Simulation summary

cesium lead bromide (CsPbBr3) in Cmcm by PBEsol => minimum optical phonon frequency ω_min at the Γ point (imaginary modes negative) 24.16 cm⁻¹, direction-averaged optical dielectric constant 4.254, direction-averaged n(0) 2.062
CaPdRuGe2 in I-4m2 by SCAN => atomic volume 17.9 Å³/atom
CaScTaIr2 in I-4m2 by PBEsol => density of states within about 0.2 eV of the Fermi energy 0.699 states/eV per atom, VRH shear modulus G 36.07 GPa, E_Hill 99.37 GPa, single-crystal elastic constant C11 163.7 GPa, single-crystal elastic constant C12 120.3 GPa, single-crystal elastic constant C13 110.3 GPa
CdZnS2 in P-4m2, +1.6% uniaxial strain along [001], other dimensions held by MS1 => calculated energy band gap 1.83 eV
B2 NiMn in Pm-3m, +1.5% uniaxial strain along [001] by r2SCAN => density 7.555 g cm⁻³, mean nearest-neighbor separation 2.532 Å, minimum first-shell distance around Ni 2.532 Å, maximum distance from Ni to its first-shell neighbors 2.532 Å, avg. transverse strain ε_T -0.712 %
MgZrMn4 in F-43m by MACE-MPA-0 (machine-learned potential) => heat of formation -0.07 eV per atom
WNi3MgZn in I4/mmm by MS-B86bl => heat of formation -0.11 eV per atom
K2MgSiS4 in I-42m by r2SCAN (remark: without LO-TO splitting) => highest-frequency Γ mode without LO–TO splitting 513 cm⁻¹
ordered Hf2.5Zr0.5As4 in I-4 by HSE06 => density of states within about 0.4 eV of the Fermi energy 0.117 states/eV per atom, enthalpy of mixing ΔH_mix from the I-43d end members Hf3As4 and Zr3As4 -0.087 meV per atom
ZrW2MoSi8 in Pmmm by r2SCAN+D3(BJ) => atomic volume 13.9 Å³/atom
Zr4CdGa in I422 by r2SCAN => atomic volume 21.4 Å³/atom
AgSb in P2_1/m by PBEsol => density 8.851 g cm⁻³, mean nearest-neighbor separation 2.874 Å, unit-cell edge length a 4.785 Å, b 3.270 Å, lattice constant c 5.687 Å, conventional unit-cell parameter β 104.5 deg
bismuth oxyfluoride (BiOF) in P6_3mc by r2SCAN => density 9.608 g cm⁻³, mean nearest-neighbor separation 2.275 Å, unit-cell edge length a 4.079 Å, lattice constant c 5.851 Å, mean bond length between the O site and its 10 nearest neighbours 2.623 Å; vs lab value: BiOF (zavaritskite, P4/nmm): density 9 g/cm³ (synthetic)
Cd2Zr2Zn in I4/mmm by r2SCAN => heat of formation -0.20 eV per atom
ScZrV2P2 in I4mm by PBEsol => heat of formation -1.19 eV per atom
Rh5Sn3 in Cmmm by r2SCAN+SOC => density of states within about 0.2 eV of the Fermi energy 0.535 states/eV per atom